Computed values

1. B3 Hf2 Nb1 Rh2 (Cmcm): DFT-PBEsol crystal density 11.51 g/cm^3, energy above the convex hull of competing phases 110 meV/atom, N(E_F) 0.59 per eV per atom
2. (011)-oriented Si1 Sn1 Sr2 Zn2 surface (Pmmn): DFT (r2SCAN) (remark: on (011), N next to Sr, H to Sn and Sr) r²SCAN barrier height E_b for dissociative chemisorption of gaseous NH3 0.10 eV, dissociation barrier of adsorbed NH3 (r2SCAN) 0.87 eV, r2SCAN transition-state energy for NH3 dissociation 0.1 eV
3. Ga3 In1 O20 Zn14 (Pm): DFT (r2SCAN) elastic shear modulus 50 GPa, modulus of elasticity 135 GPa
4. Ca3 Co1 O12 Se4 (I41/a): r2SCAN+U volume 16.2 Å^3/atom
5. B2 C3 Ta4 (P-6m2): DFT (r2SCAN) volume 10.6 Å^3/atom
6. Cr1 Ga1 Mo2 O8 (Immm): DFT (r2SCAN) volume 10.4 Å^3/atom
7. (111)-oriented As3 Au2 surface (C2/m), slab: large: the study of adsorption in BEEF-vdW (on RPBE's structures) BEEF-vdW uncertainty in the adsorption energy of COOH 0.24 eV, BEEF-vdW uncertainty in the adsorption energy of HCOO 0.26 eV, BEEF-vdW ensemble uncertainty in the adsorption energy difference between COOH and HCOO 0.08 eV
8. Ca3N2 (R-3c), neutral N vacancy: DFT (r2SCAN) (remark: unsure) net magnetic moment of the vacancy supercell relative to the pristine supercell 0.00 μ_B